DFT results

Q: What does DFT-HSE06 give for a pair made of a Zr atom occupying a Si lattice site and the O self-interstitial (Zr_Si–O_i) in alpha-quartz silica (P3_221) (charge -1, spin 1/2, about C1 symmetry, nucleus: O with 1 Si at 1.79 Å, 1 O at 2.04 Å and 1 Zr at 2.06 Å, part of the defect and with the most spin)?
A: The isotropic hyperfine parameter a for ¹⁷O is -31.0 MHz, the ¹⁷O anisotropic hfi parameter (A∥ − a)/2 is -96.9 MHz, the ¹⁷O C_Q is -8.52 MHz, the electric field gradient asymmetry parameter is 0.47, the net unpaired spin inside the atomic Voronoi polyhedron is 0.586 electrons and the s contribution to the site's PAW-sphere spin magnetisation is 0.008 electrons.

Q: What does r²SCAN+rVV10 give for an isolated slab with 5 metal-atom layers built from bulk Fm-3m HfO2 in the (111) orientation (surface loading of 2 H2O for every 44 Å² of each face) (remark: not checked against measurements; the film left that phase as it relaxed, and what it became depends on the search; sensitive to the arrangement of H)?
A: The (d_1,2 − d_bulk)/d_bulk for cation planes numbered from the face with higher E_vac is 3.9 %, the (d_2,3 − d_bulk)/d_bulk for cation planes numbered from the face with higher E_vac is 3.6 %, the (d_3,4 − d_bulk)/d_bulk for cation planes numbered from the face with higher E_vac is 4.0 % and the (d_4,5 − d_bulk)/d_bulk for cation planes numbered from the face with higher E_vac is 5.5 %.